Computed values

At the r²SCAN level, Ti2Pt9Sb (space group P4/mmm, No. 123) shows an ε_1 at 633 nm of 19 and an imaginary part of the relative permittivity at 633 nm of 34.